DFT results

CuHg2InS4 (I-42m), temperature: 300 by Boltzmann equation in the hybrid HSE06 → average lattice thermal conductivity at 300 K (HSE06) 1.96 W/m-K, κ_L along the lowest-κ direction at 300 K (HSE06, BTE) 1.55 W/m-K, κ_ph anisotropy ratio (max/min, 300 K, HSE06-BTE) 1.40, avg. phonon linewidth/frequency (300 K, BTE, HSE06) 4.03 %, relative coherence contribution to the lattice thermal conductivity at 300 K (BTE, HSE06) 6.69 %
Ti3NbAl2 (No. 164) by r2SCAN meta-GGA → atomic volume 16.6 Å³ per atom